Simulation summary

As measured, the (111) surface of Ni (Fm-3m) has a work function of 5.22 eV (fcc, single crystal, (111) face, thermionic emission). When the (111) surface plane of Ni (16.0 Å film) is calculated with PBE, the work function Φ is 5.1 eV.
When the (100) surface plane of tetragonal Cu2As [P4/nmm, No. 129] (9.6 Å film) is calculated with LDA, the work function Φ is 5.1 eV.